{"compound": "gaseous ZrF(NMe2)2", "system": "name: bis(dimethylamido)fluorozirconium", "method": "binary-encounter-Bethe (BEB) theory on G0W0 levels//ωB97X-D3(BJ)", "remark": "not checked against measurements", "ionization rate constant Kiz for Maxwellian electrons at Te = 2 eV [m³/s]": 1.7e-15, "ionization rate constant Kiz for Maxwellian electrons at Te = 3 eV [m³/s]": 8.5e-15, "ionization rate constant Kiz for Maxwellian electrons at Te = 5 eV [m³/s]": 4e-14, "ionization rate constant Kiz for Maxwellian electrons at Te = 10 eV [m³/s]": 1.8e-13}